{"compound": "AgLiSO4", "space_group": "P63, hexagonal", "system": "keeping the KLiSO4 lattice", "method": "PBE", "calculated E_gap [eV]": 2.62}
{"compound": "KNaGeF6", "space_group": "F-43m", "system": "-1% biaxial strain in the (001) plane", "method": "PBEsol", "softest optical mode frequency at q = 0 (negative if unstable) [cm^-1]": -57.23}